ordered Cs0.5Rb0.5LiHgTe2 (Cmm2, orthorhombic) was studied in rev-vdW-DF2 (remark: doubtful), where its hole mass (harmonic mean over directions) equals 1.175 m_e.
Within PBEsol+SOC, Ag3Cl2At (Imm2, orthorhombic) is found to have a hole mass (harmonic mean over directions) of 0.287 m_e.
Within mBEEF, GeSi4C4Sn (I-4) (remark: doubtful) is found to have a hole mass (harmonic mean over directions) of 0.681 m_e.
Within PBEsol, Sc2InBN4 (Pm) is found to have a hole mass (harmonic mean over directions) of 0.753 m_e.
HfNF (R-3m) was studied in HLE17, where its hole mass (harmonic mean over directions) equals 1.446 m_e.
Within PBEsol, ordered Cd0.25Zn0.75S0.5Se0.5 (Amm2, orthorhombic) is found to have a hole mass (harmonic mean over directions) of 0.289 m_e, a shear modulus (Hill average) of 25.98 GPa, a Young's modulus (Hill average) of 68.96 GPa, a Poisson's ratio (Hill average) of 0.327 and a longitudinal speed of sound in a polycrystal of 4.501 km/s.
In3BP3Sb (Amm2) was studied in AM05, where its hole mass (harmonic mean over directions) equals 0.080 m_e.
Within r²SCAN, CaIn2PbCl6 (R3) is found to have a hole mass (harmonic mean over directions) of 2.677 m_e.
Within rVV10, Li2TeI6 (R-3, rhombohedral) is found to have a hole mass (harmonic mean over directions) of 1.810 m_e, a shear modulus (Hill average) of 9.19 GPa, a Young's modulus (Hill average) of 23.44 GPa, an elastic constant C11 of 35.24 GPa and an elastic constant C12 of 10.92 GPa.
Within r²SCAN+rVV10, CsTl2BiF6 (R3, rhombohedral) is found to have a hole mass (harmonic mean over directions) of 2.239 m_e.
Within PBEsol, ordered SrTe0.25Se0.75 (R-3m, rhombohedral) is found to have a hole mass (harmonic mean over directions) of 0.475 m_e, a shear modulus (Hill average) of 27.12 GPa, a Young's modulus (Hill average) of 67.14 GPa, an elastic constant C11 of 76.48 GPa and an elastic constant C12 of 21.73 GPa.
CdSrICl3 (R3m, rhombohedral) was studied in TASK, where its hole mass (harmonic mean over directions) equals 1.032 m_e.
magnesium metaphosphate (P-31m, trigonal) was studied in r²SCAN, where its hole mass (harmonic mean over directions) equals 2.724 m_e.
Within r²SCAN, Hf2N2Se (Immm) (remark: doubtful: two programs disagree under PBEsol) is found to have a hole mass (harmonic mean over directions) of 0.391 m_e.
CaZn3W4O16 (P2) was studied in LDA, where its hole mass (harmonic mean over directions) equals 2.522 m_e.
Ba6Cu2AuBi3 (Immm, orthorhombic) was studied in r²SCAN, where its hole mass (harmonic mean over directions) equals 0.335 m_e.